First-principles data

formula, system, functional, remark, result
SnCl4 on a Si(100)-(2×1) slab whose dimer atoms each carry one Cl, "coverage 0.85 per nm², intact", r2SCAN+rVV10, -, slab deformation energy 0.00 eV; adsorbate contribution to the deformation energy 0.00 eV; interaction energy of the deformed adsorbate and surface -0.33 eV; Ec^nl contribution to E_ads -0.25 eV; adsorption-induced change in zero-point energy 0.01 eV; highest harmonic wavenumber of the adsorbate 397 cm^-1
RuO4 adsorbed on α-cristobalite SiO2(101) with 4.9 single silanols per nm², "coverage 0.61 per nm², intact", r2SCAN+rVV10, -, slab deformation energy 0.03 eV; adsorbate contribution to the deformation energy 0.00 eV; interaction energy of the deformed adsorbate and surface -0.48 eV; Ec^nl contribution to E_ads -0.24 eV; adsorption-induced change in zero-point energy 0.02 eV; highest harmonic wavenumber of the adsorbate 987 cm^-1
SiHCl3 on clean α-Al2O3(0001), "coverage 0.73 per nm², intact", r2SCAN+rVV10, "at best metastable, as a reacted form is lower in r2SCAN+rVV10; a bond of the surface opens", slab deformation energy 2.12 eV; adsorbate contribution to the deformation energy 3.35 eV; interaction energy of the deformed adsorbate and surface -6.86 eV; Ec^nl contribution to E_ads -0.37 eV; adsorption-induced change in zero-point energy 0.05 eV; highest harmonic wavenumber of the adsorbate 1653 cm^-1
MeCHO adsorbed on amorphous HfO2 with 6.7 OH per nm², "coverage 0.84 per nm², intact", r2SCAN+rVV10, "one small patch, and a learned potential made the glass; a bond of the surface opens", slab deformation energy 3.02 eV; adsorbate contribution to the deformation energy 1.84 eV; interaction energy of the deformed adsorbate and surface -6.09 eV; Ec^nl contribution to E_ads -0.28 eV